Calculated properties

| formula | symmetry | system | theory | remark | result | lab value |
|---|---|---|---|---|---|---|
| manganese pyrovanadate | C2/m | - | PBEsol+U | - | net magnetization 0.9 μB/atom | - |
| Mg₂CdZnO₄ | P3m1 | - | MACE-MPA-0+D3(BJ) (machine-learned potential) | - | formation energy from the elements -2.1 eV per atom | - |
| NiFe(100) surface | C2 | film thickness 6.0 Å | DFT (r2SCAN) | - | net magnetization 1.8 μB/atom | - |
| SnSiC2 | I-42d | - | PET-OMat-S (machine-learned potential) | - | lowest ω_opt(Γ) (< 0 if imaginary) 163.2 cm-1 | - |
| selenium(110) surface | Pbam | film thickness 14.5 Å | DFT-PBEsol | - | E_vac − E_F 4.9 eV | Se (gray, P3121): work function = 5.9 eV (listed as electronic, not thermal, work function) |
| TiPtSe₄ | P-3m1 | point defect As_Se (next to 3 Ti), doped with 25% arsenic | PBE+D3(BJ) | - | average DOS within approximately ±0.4 eV of the Fermi level 0.372 states/eV per atom | - |
| ordered CaSe₀.₅Te₀.₅ | R-3m | point defect Cl_Se, 1 out of 7 | DFT-PBE | - | a 4.361 angstrom; c-axis lattice parameter 21.38 angstrom; average distance from the impurity site to the 6 nearest atoms 3.129 angstrom; volumetric strain based on volume per atom -0.644 % | - |
| Mg₂ZnS₃ | P-3m1 | point defect Au_Zn, 1 out of 4 | DFT (LDA) | doubtful | total spin magnetic moment of the cell 0.000 μ_B; largest local spin magnetic moment μ_spin 0.000 μ_B | - |
| HfZr₂Se₆ | P-3m1 | - | r²SCAN+rVV10 | - | theoretical maximum bandgap in the neighbourhood of the Fermi energy 0.359 eV; theoretical highest occupied to lowest unoccupied eigenvalue gap 0.359 eV | - |
| BaAl₄(100) surface | I4/mmm | film thickness 6.9 Å | PET-OMAD-S (machine-learned potential) | - | surface energy 0.8 J m-2 | - |
| CsFeS₂ | Imm2 | point defect P_S (6-fold site), 1 out of 16 | PW91 | - | total spin magnetic moment of the cell 0.999 μ_B; largest local spin magnetic moment μ_spin 2.802 μ_B | - |
| FeI2 | - | sheet, under +0.5% of biaxial strain in its plane | hybrid DFT (HSE06) | not the ground state | largest local spin magnetic moment μ_spin 3.583 μ_B | - |
| ordered Cd₀.₅Zn₀.₅S(11-20) surface | R3m | film thickness 7.9 Å | Stillinger-Weber (force field) | - | surface energy 1.0 J m-2 | - |
| α-PbO2-type germanium dioxide(100) surface | - | film thickness 8.8 Å | MACE-MPA-0 (machine-learned potential) | - | surface energy 1.4 J m-2 | - |
| La₃LuO₆(010) surface | Cm | film thickness 7.7 Å | hybrid DFT (HSE06) | - | E_vac − E_VBM 4.9 eV | - |
| HfTi₂N₃(010) surface | C2/c | film thickness 13.8 Å | DFT-PBE | - | E_vac − E_F 3.0 eV | - |